DFT results

RPBE predicts that an O vacancy near the interface of monoclinic HfO2 with its (001) face on amorphous SiO2 (2.2 Å into the amorphous SiO2 from interface 1, total charge 0, reaction: among the atoms of Si-Si + NH3, a step that breaks Si-Si and N-H and forms Hf-O, Hf-N, Hf-O, Si-O and Si-H) (remark: one path at one site in one model; not checked against measurements) has a total-energy change from initial to final state of -1.64 eV.